ScLiO2 (R-3m)
functional: mBJ
remark: doubtful
directionally averaged hole effective mass (harmonic mean): 1.488 m₀

AuSn (#10)
functional: DFT (r2SCAN)
calculated energy gap: 0.0 eV
experiment: AuSn (B8_1, P63/mmc): band gap = 0 eV (a metal, no gap)

ZrCoSi2 (#166)
functional: PET-OMat-S (machine-learned potential)
min. optical phonon freq. at Γ (imag. as negative): 178.7 1/cm

CsZnSb (P63/mmc)
functional: DFT (r2SCAN)
remark: without LO-TO splitting
highest phonon wavenumber at q = 0 (without LO–TO splitting): 197 1/cm

P2Se5 (Fdd2), on the lattice of As2Se5
functional: r²SCAN50
calculated smallest valence-to-conduction band gap at the same k-point: 5.423 eV

Ga2SnGeSe2 (#160)
functional: LC-ωPBE
calculated smallest valence-to-conduction band gap at the same k-point: 3.394 eV

NbRuPtCu (Pmmm)
functional: DFT (LDA)
E_form: -0.3 eV/atom

IrSi (iridium monosilicide) (#129)
functional: DFT (r2SCAN)
electronic DOS in a window of about ±0.2 eV centered on the Fermi energy: 0.607 states/eV per atom